At the rev-vdW-DF2 level, Ru(CO)5 adsorbed on the Ru(0001) surface precovered with 7.5 × 10^14 H atoms/cm² (supercell area of 1.59 nm²) (remark: a ligand is bound by another atom than usual; it may split as it lands) shows a longest intra-adsorbate Ru-O bond length of 2.35 angstrom and a longest intra-adsorbate Ru-C bond length of 2.02 angstrom.

At the r2SCAN on r2SCAN+rVV10 geometries level, a freestanding HfO2 membrane with (111) faces and 6 cation layers, derived from the polar oIII polymorph (Pca2_1) (P along c, +P face capped with 1 OH⁻ and −P face with 1 H⁺, 2 Y substituting Hf plus 1 O vacancy per 45 Å² cell, dopants in the top cation layer of the +P face) (remark: not checked against measurements; includes a lasting rearrangement of the host; sensitive to the arrangement of H) shows a vacuum-level step change ΔΔE_vac (doped minus undoped, positive minus negative side of the polarisation) of -0.92 eV.

According to RPBE//rev-vdW-DF2, the reaction Mo(PhMe)2(g) + 3 H2(g) → Mo(s) + PhMe(g) + 7/2 C2H4(g) (remark: this method missed its lab check, putting depositions too far uphill) has an electronic contribution to the reaction energy of -1.04 eV, a Gibbs reaction energy at 200 °C, all gases at 1 bar each of -1.79 eV, a Gibbs reaction energy at 300 °C, all gases at 1 bar each of -2.02 eV and a Gibbs reaction energy at 400 °C, all gases at 1 bar each of -2.23 eV.

According to BEEF-vdW on rescaled rev-vdW-DF2 geometries, N ingress at the Si-terminated (10-12) face of TaSi2 (N_ads → N_sub for the weakest-bound of 5 adatoms per cell (4.9 atoms nm⁻²), minimum-energy sites, subsurface site taken within the first 2.15 Å, coadsorbates staying on the surface) (remark: not checked against measurements) has an energy barrier for the entire pathway, neglecting zero-point vibrational energy of 0.94 eV.

According to r2SCAN on r2SCAN+rVV10 geometries, a surface Cu atom (bonded to 9 Cu, and to As of the adsorbate; 0.1 Å above the adsorbate-free surface's top heavy atom) beside intact adsorbed AsH2(tBu) on bare Cu(111) (coverage 1.14 per nm²) has a net Bader charge of the copper atom in the ground state of 0.00 e and a Bader charge of Cu with the core hole (hole charge included) of 0.51 e.

At the DFT-r2SCAN level, an O atom (neighbours Zn at 1.91 Å (which has 4 O), Zn at 1.94 Å (5 O), In at 2.07 Å (5 O), In at 2.34 Å (6 O)) in amorphous In-Zn-O with In:Zn = 5:1 (sample 5, generated by quenching, no defect introduced) (remark: not checked against measurements; a learned potential made the glass) shows an initial-state O 1s core-level shift (CLS) from the mean O binding energy in the defect-free film of -0.01 eV.

At the PBEsol on r2SCAN geometries level, Au on W's site in amorphous Ru46W28N26 (mean over sites) (remark: not checked against measurements; a learned potential made the glass; only 2 sites gave a value; sites were chosen for an easy hop of the host's atom) shows a vacancy-mediated migration barrier into an adjacent W vacancy of 1.22 eV.

According to ωB97X-D3(BJ), gaseous Nb(NH2)Cl4 has a permanent dipole moment of 2.42 D.

At the PBE0-D3(BJ)//ωB97X-D3(BJ) level, the gas-phase dissociative ionization e⁻ + PMe2(OiPr) → PMe(OiPr) + CH3⁺ + 2 e⁻ (remark: not checked against measurements) shows a thermochemical threshold E_th(0 K) of 12.91 eV.

According to DFT-HSE06, a Ta interstitial defect (Ta_i) in zinc-blende GaAs (lowest-energy configuration for each charge state) has an elastic dipole P at charge +2, Fermi level at the valence band maximum, with P_ij = P δ_ij (positive for expansion of the host) of 7.5 eV.

At the r2SCAN + transition-state theory level, hydrogen interstitial (H_i) in amorphous In-Ti oxide with In:Ti = 5:1 (realization no. 1 of the 155-atom cell) (remark: a learned potential made the glass; the activation energy is too high, to judge by measurements on In-Ga-Zn oxides) shows an activation energy of diffusion for the defect in the +1 charge state, 100–400 °C of 1.28 eV and a log10 D_0 (cm²/s), q = +1, 100–400 °C of -0.9.

According to PBEsol on r2SCAN+rVV10 geometries, a shorted capacitor of tetragonal (P4mm) BaTiO3 (001) on SrO-ended SrRuO3(001) and under Au(001) (17-cation-plane film with TiO2 terminations, cubic-perovskite SrRuO3 and fcc Au matched to the film in-plane lattice, sharp interfaces, single domain, P pointing toward the bottom interface) (remark: not checked against measurements; sensitive to the k-mesh; a band edge is near the Fermi level in r2SCAN+rVV10, so carriers may spill into the film) has an out-of-plane electric field in the film (negative when opposite to the polarization) of -0.3 MV/cm.

At the ωB97M-V//r2SCAN+rVV10 level, the reaction O-H* + Ta(NMe2)5 → O-Ta(NMe2)4* + HNMe2 (first ligand exchange) on m-HfO2(001) surface hydroxylated with 7.6 bridge-bonded OH per nm² (1.06 nm² supercell) (remark: r2SCAN+rVV10 missed its lab check on barriers; crowded by its periodic images) shows an energy barrier measured from the adsorbed state of 0.15 eV, a transition state energy with respect to the isolated reactants of -1.18 eV and an energy barrier of the reverse surface reaction, from adsorbed products of 0.23 eV.

At the HISS level, an O vacancy with added N near the interface of amorphous SiO2 on amorphous InGaZnO4 (2.2 Å into the amorphous InGaZnO4 from interface 1) (remark: one site in one model; shallow levels aren't counted; the passivant doesn't stay bonded at the defect; includes a wider rearrangement of the stack; a more oxidized form may be more stable) shows an equilibrium trap charge state with E_F at E_v of a-InGaZnO4 of 5 e.

According to transition-state theory on rev-vdW-DF2//r2SCAN+rVV10, the etch step *TiF + HF(g) → *TiF-F + H (on 1 O), where F is shared with Ti (HF splitting its H-F bond) on fluorinated anatase TiO2(101), with 5.2 terminal F and 5.2 bridging F per nm² (at a site with one Ti that starts bonded to O at 1.86, O at 1.93, O at 1.93, O at 1.96, O at 2.00 and F at 1.98 Å, 1.16 nm² cell) (remark: not checked against measurements) has a log₁₀[r(1 Torr, 25 °C)/s⁻¹] for reaction from the gas phase (r per free site) of -22.8, a log₁₀[r(1 Torr, 250 °C)/s⁻¹] for reaction from the gas phase (r per free site) of -12.0, a log₁₀[r(1 Torr, 600 °C)/s⁻¹] for reaction from the gas phase (r per free site) of -6.3, a log10 k (k in s⁻¹, reaction from the adsorbed state, 25 °C) of -16.0 and a log10 k (k in s⁻¹, reaction from the adsorbed state, 250 °C) of -4.3.

According to harmonic transition-state theory on rev-vdW-DF2, the reaction CH3CH2OH* → CH3CHOH* + H* on Rh(111) precovered with 9.9 F per nm² (1.01 nm² cell) (remark: this method missed its lab check on clean surfaces' barriers; any barrier to entering the layer is left out) has a decadic logarithm of the reactive sticking coefficient at 300 °C in the absence of blocking by the layer of 0.0.

At the DFT-r2SCAN level, an O atom (of a hydroxyl; neighbours In at 2.14 Å (which has 5 O), In at 2.27 Å (6 O), In at 2.42 Å (6 O); H at 1.015 Å; 1.02 Å from the defect) at interstitial H (charge +1; as a hydroxyl; nearest metals In at 2.5 Å, In at 2.6 Å, In at 2.7 Å, In at 2.8 Å and In at 2.9 Å) in amorphous In2O3 (remark: such values missed their lab check; a learned potential made the glass) shows a NQCC C_Q for ¹⁷O of -3.53 MHz and a η_Q of 0.33.

At the r2SCAN+rVV10 level, a top Zn atom (originally bonded to 4 Cl) carrying 2 OH (the surface has 2 Cl fewer) on δ-ZnCl2(100) surface (1.82 nm² supercell) (remark: a state may be metastable) shows a Bader charge of the Zn atom of 1.30 e, a total Bader charge of the ligands of -1.29 e, an outward shift of the Zn atom of -0.29 angstrom, a length of the shortest bond between Zn and a surface atom of 2.32 angstrom and a number of surface bonds retained by the Zn atom of 2.

At the DFT-HSE06 level, an As vacancy near the interface of pseudomorphic Al0.25Ga0.75As on GaAs(001) (7.8 Å into the Al0.25Ga0.75As from interface 2, at a site bonded to 1 Al + 3 Ga) (remark: one site in one model; not converged with the cell's size; this method missed its lab check) shows a -1/-3 trap level above the GaAs valence band edge of 1.12 eV, an E_c − E(-1/-3), GaAs of 0.13 eV, a -1/-3 trap level above the Al0.25Ga0.75As valence band edge of 1.26 eV and an E_c − E(-1/-3), Al0.25Ga0.75As of 0.32 eV.

According to HSE06 on r2SCAN geometries, a Zn atom (bonded to 4 O at 1.91 to 1.98 Å) in amorphous oxide with a metal composition of In:Ga:Zn = 5:1:3 (sample 5, generated by quenching, no defect introduced) (remark: such values missed their lab check; a learned potential made the glass) has an electric quadrupole interaction constant C_Q(⁶⁷Zn) of 13.4 MHz.

At the optB88-vdW//rev-vdW-DF2 level, the reaction SiH3CH3* → SiH2CH3* + H* on Si-terminated IrSi(011) (axes b < a < c) precovered with 8.9 CH3 per nm² (supercell area of 1.57 nm²) (remark: the same calculation in rev-vdW-DF2 missed its lab check on clean surfaces' barriers; the layer has a lower arrangement that the search missed; counts from the reactant's rearranged layer; the top may be too high, as its layer is in a higher form than the reactant's; the clean surface's value is doubtful) shows a transition-state destabilisation relative to the clean surface, both energies referenced to the gas (positive = less stable) of 2.29 eV.

According to r2SCAN+rVV10, the reaction Si-N + HCl → Si-Cl + H-N of one molecule with one Si-N bond in amorphous Si4O5N2 (at one 1.62 Å bond picked for a low transition state, with the attacked Si bonded to 4 N, and the leaving N to 2 Si at an angle of 142° to the bond, before the molecule comes) (remark: a learned potential made the glass) has a partial charge of the attacked silicon from Bader analysis of 3.09 e and a q_Bader(leaving N) of -2.23 e.

At the r2SCAN+rVV10 level, zinc blende GaN co-doped with 25% Zn and 8.33% W on the cation sites (0 GPa, Ga32Zn12W4N48 quasirandom supercell, single configuration) (remark: not checked against measurements) shows an a lattice parameter of 4.538 angstrom.

At the DFT-r2SCAN level, an O atom (bonded to 1 Ga and 2 Zn; 3.39 Å from the defect) at interstitial H (charge -1; as H on metal; nearest metals Zn at 1.6 Å, Zn at 1.7 Å, Zn at 2.8 Å, Zn at 2.8 Å and Ga at 2.9 Å) in amorphous oxide with a metal composition of In:Ga:Zn = 1:3:6 (remark: such values missed their lab check; a learned potential made the glass; usually not the lowest form at this charge; includes a lasting rearrangement of the glass) shows a NQCC C_Q for ¹⁷O of 3.84 MHz and a η_Q of 0.09.

At the LAK on r2SCAN geometries level, an O atom (bonded to 1 In, 1 Ga and 1 Zn; 3.17 Å from the defect) at an O vacancy (charge 0; the missing O was bonded to 1 In, 1 Ga and 1 Zn; nearest metals Zn at 1.5 Å, Ga at 1.7 Å, In at 2.5 Å, In at 3.1 Å and Ga at 3.4 Å) in amorphous oxide with a metal composition of In:Ga:Zn = 3:2:1 (remark: such values missed their lab check; a learned potential made the glass) shows a NQCC C_Q for ¹⁷O of 4.44 MHz.

At the optB86b-vdW on r2SCAN geometries level, an Ag interstitial defect (Ag_i) in RuSi [Pm-3m] (remark: not checked against measurements; it pushes an atom of Si off its site) shows a solution energy of Ag relative to bulk Ag of 7.62 eV.

At the ωB97M-V//r2SCAN+rVV10 level, SiH2Cl2 adsorbed on Ge(100)-(2×1) with one SH and one H per dimer, all SH on the same side of the row (undissociated, 0.78 molecules/nm²) (remark: not checked against measurements) shows an E_ad (negative values indicate attraction to the surface) of -0.46 eV.

According to HSE06 on r2SCAN geometries, a Zn atom (neighbours O at 1.93, 2.01 and 2.06 Å; H at 1.89 Å; nearest metal In at 2.79 Å; 1.77 Å from the defect) at an O vacancy holding one H (charge 0; as H on metal; the missing O was bonded to 3 In and 1 Zn; nearest metals Zn at 1.8 Å, In at 1.9 Å, In at 2.3 Å, In at 2.3 Å and Ga at 3.5 Å) in non-crystalline InGaZnO4 (remark: not checked against measurements; a learned potential made the glass; it may ionize in a larger cell; the isotropic part lacks core polarization; this form is never the stable one in HSE06) has an isotropic ⁶⁷Zn hyperfine coupling constant of 106 MHz, a zinc-67 principal hyperfine parameter A of smallest magnitude of 99.0 MHz, a ⁶⁷Zn hyperfine tensor eigenvalue of second-largest magnitude of 102 MHz and a ⁶⁷Zn hyperfine principal value (largest in magnitude) of 118 MHz.

According to HSE06 on r2SCAN geometries, a Zn atom (neighbours O at 1.95 and 2.00 Å; H at 1.64 Å; nearest metal Ga at 3.08 Å; 1.64 Å from the defect) at an O vacancy holding one H (charge 0; as H on metal; the missing O was bonded to 4 Zn; nearest metals Zn at 1.9 Å, Zn at 2.0 Å, Zn at 2.1 Å, Zn at 2.4 Å and Zn at 3.6 Å) in amorphous Ga-Zn-O with Ga:Zn = 1:5 (remark: not checked against measurements; a learned potential made the glass; the isotropic part lacks core polarization; this form is never the stable one in HSE06) has an isotropic ⁶⁷Zn hyperfine coupling constant of -12.5 MHz, a zinc-67 principal hyperfine parameter A of smallest magnitude of -9.0 MHz, a ⁶⁷Zn hyperfine tensor eigenvalue of second-largest magnitude of -13.5 MHz and a ⁶⁷Zn hyperfine principal value (largest in magnitude) of -14.9 MHz.

According to DFT-r2SCAN, the complex formed by Mg-site B and Mg-site B (B_Mg–B_Mg) in MgO [Fm-3m] (charge +2, Ci symmetry, local vibrational mode: the highest of 8, shared by the defect's B and B) (remark: its lab check passed, but had no case like this) has an isotopic shift of the harmonic frequency on replacing both ¹¹B atoms of the defect with ¹⁰B of 43.3 cm⁻¹.

According to ωB97M-V/SMD//B3LYP-D4 with 12 explicit outer waters, the reduction half-reaction [WOF(OH)2(H2O)2] + H⁺ + e⁻ ⇌ [WF(OH)3(H2O)2] in aqueous solution (remark: the method's mean absolute error on like measurements is 0.19 V) has a standard-state reduction potential referenced to SHE of -0.93 V.

At the DD-PBE0 on HSE06 geometries level, Ta on Zr's site next to interstitial O in monoclinic ZrO2 [P21/c] (charge 0, spin 1/2, about C1 symmetry, nucleus: Zr with 7 O at 2.06 to 2.30 Å, 3.12 Å from the atom with the most spin) (remark: this charge is never the stable one; the isotropic part is numerically unsure by about 3 MHz; the isotropic part lacks core polarization) shows a ⁹¹Zr isotropic hyperfine coupling constant of 5.94 MHz.